DFT results

Q: What does r2SCAN give for Nb1 Os8 Ta1 (P4/m)?
A: The shear modulus is 172 GPa and the Young's modulus is 442 GPa.

Task: estimate the r2SCAN result for O14 Sb3 Y5 (Pm).
Answer: shear modulus 81 GPa and Young's modulus 203 GPa

Q: What does r2SCAN+U+rVV10 give for InVI3 (Pnma)?
A: The shear modulus is 14 GPa and the Young's modulus is 35 GPa.

Q: What does r2SCAN+rVV10 give for aluminum arsenate (I-4)?
A: The shear modulus is 18 GPa and the Young's modulus is 44 GPa.

Q: What does r2SCAN give for Sr4Ni2O7 (C2/m)?
A: The shear modulus is 60 GPa and the Young's modulus is 153 GPa.

Task: estimate the r2SCAN result for Ga1 Mg1 Mn2 (I4/mmm).
Answer: shear modulus 41.4 GPa and Young's modulus 104 GPa

Task: estimate the r2SCAN result for O9 Sb2 Sr4 (P2_1/c).
Answer: shear modulus 53 GPa and Young's modulus 136 GPa

Q: What does r2SCAN+rVV10 give for Cr1 O4 Os1 (I4_1md)?
A: The shear modulus is 108 GPa and the Young's modulus is 285 GPa.